Simulation summary

With r2SCAN+rVV10, we obtain for initially bare ZrN(100), after adsorbing 4.8 F per nm² (0.84 nm² cell) (remark: from a provisional projection) a mean F-Zr ICOHP (added F bonded to 1 Zr) of -6.73 eV and a mean F-Zr bond order ICOBI (added F bonded to 1 Zr) of 0.84. With RPBE//rev-vdW-DF2, we obtain for the splitting of surface-bound HI into hydrogen and iodine adatoms on the (110) face of molybdenum precovered with 10.7 fluorine atoms per square nanometer (surface cell area 1.12 nm²) (remark: the layer rearranges into a higher form than its reference, and a lower one may exist; the layer has a lower arrangement that the search missed; the saddle is mainly another motion than the bond's breaking; the top lies below the separated reactants or products) a reverse activation barrier from the separately adsorbed products of 2.04 eV. With r2SCAN+rVV10, we obtain for the band of the Si-O stretch of OH bonded to Hf and Si (mixed with the torsion of OH bonded to Si; 2 modes per cell) at the reacting site before the step Hf-O-H* + ZrCl4 → Hf-O-ZrCl3* + HCl (earlier: HfCl4 binds at O-H and loses Cl as HCl, then H2O replaces the grafted group's Cl with OH, releasing HCl (three times)) on α-cristobalite SiO2(101) slab bearing 4.9 single silanols (≡Si-OH) per square nanometer of surface (cell area 1.6 nm²) (remark: not checked against measurements) an infrared intensity (per cell, field normal to the surface) of 20 km/mol. Calculations on an O atom (bonded to 3 Hf at 2.06 to 2.11 Å; 3.9 Å from the defect's centre; 2.1 Å into the amorphous HfO2 from the interface) at interstitial H (charge +1; 5.8 Å into the amorphous HfO2 from the interface) in a stack of a-HfO2 on a-SiO2 with HSE06 (remark: one small model of the interface) yield an intrinsic-atomic-orbital (IAO) charge of O (ground state) of -0.77 e.